| formula | space group | system | method | remark | result |
|---|---|---|---|---|---|
| 1T-SnS2 monolayer, free-standing, with one top-side S point vacancy and one Ta atom | - | - | rev-vdW-DF2 on r²SCAN+rVV10 geometries | not checked against measurements; may not be converged; a trap on the path costs more to leave | permeation barrier through the sheet from the upper side, relative to the adsorption site where the atom lands 0.15 eV; E_a for penetration of the sheet from below, from the landing site 2.91 eV |
| GeSi3 | P-4m2, No. 115 | Gd-for-Ge substitution, atomically ordered alloy | r²SCAN with HSE06 band edges | this method missed its lab check; 4f levels left out | (+/−) thermodynamic transition level above the valence band edge 0.37 eV; (+/−) thermodynamic transition level below the conduction band edge 0.55 eV |
| substrate-free ZrO2 film 8 cation layers thick, cut parallel to the (011) plane of the monoclinic P21/c crystal | - | each surface carrying 2 added H2O per 38 Å² | r²SCAN+rVV10 | not checked against measurements | mean nearest-neighbor cation–anion distance in cation layer 1 from the surface (two-face average) 2.108 Å; mean nearest-neighbor cation–anion distance in cation layer 2 from the surface (two-face average) 2.135 Å; mean nearest-neighbor cation–anion distance in cation layer 3 from the surface (two-face average) 2.141 Å; mean nearest-neighbor cation–anion distance in cation layer 4 from the surface (two-face average) 2.140 Å |
| zircon-type ZrSiO4 | - | V_{Si}, charge -3, spin 1/2, about Cs symmetry, nucleus: Si with 4 O at 1.62 to 1.63 Å, 3.74 Å from the atom with the most spin | PBEsol on HSE06 geometries | this charge is never the stable one | net spin within the atom's Voronoi cell 0.011 electrons |
| In-Zn-O in the amorphous phase (In:Zn at. ratio 1:3) | - | H atom (of a hydroxyl; nearest O at 0.976 and 2.73 Å; its O has Zn at 1.96 Å (which has 4 O), In at 2.08 Å (5 O)) at interstitial H (charge -1; as a hydroxyl; nearest metals Zn at 2.4 Å, Zn at 2.4 Å, In at 2.5 Å, In at 2.6 Å and Zn at 3.4 Å) | HSE06 on r²SCAN geometries | such values missed their lab check, which had only other elements; a learned potential made the glass; it may ionize in a larger cell; metals trap two of the electrons, and in HSE06 such forms are almost never as stable as charge +1 | C_Q (e²qQ/h) of ²H 0.269 MHz; electric field gradient asymmetry parameter 0.08 |
| amorphous HfO2 capacitor with Ti3AlC(001) electrodes | - | Al atom (bonded to 7 Ti at 2.68 to 2.92 Å and 1 Hf at 2.75 Å; 3.8 Å from the defect's centre; 0.3 Å into the electrode from the electrode's outer plane) at Si on Hf's site (3.2 Å into the amorphous HfO2 from the electrode's outer plane) in a stack | PBEsol ΔSCF on r²SCAN geometries | atoms' shifts narrowly missed their lab check; one small model of the interface; the stack's own moments are left out; the frozen core made Al's shifts 12% off in test molecules | E_B(Al 2p, with defect) − E_B(Al 2p, same atom without defect) -0.09 eV; ΔE_B^initial(Al 2p) vs. the same atom without the defect 0.04 eV; final-state (screening) contribution to the Al 2p binding energy shift relative to the same atom in the defect-free structure -0.13 eV |
| Ge (germanium) | - | Te_{Ge}, μ_i = μ_i(pure element) for every species | r²SCAN with HSE06 band edges | an unsure finite-size correction; not checked against measurements | defect formation energy at mid-gap 1.83 eV; equilibrium charge state for a mid-gap Fermi level 2 e |
| rhombohedral Sr5Al9 | R-3m | geometry optimized at the r²SCAN level | LAK + Boltzmann transport with a constant relaxation time | the same calculation in r2SCAN missed its lab check on Hall coefficients for a constant mean free path; so anisotropic that a polycrystal's value can lie far from the mean | ordinary Hall coefficient for B ∥ a and ω_cτ ≪ 1 at 295 K (R_H < 0 for electrons) 6.36 ×10⁻¹⁰ m³/C; ordinary Hall resistivity per unit field ρ_H/B at 295 K for weak B along c (negative for electron-like conduction) 5.22 ×10⁻¹⁰ m³/C; 295 K ordinary Hall coeff. (low field, avg. over directions, − for electrons, + for holes) 5.98 ×10⁻¹⁰ m³/C |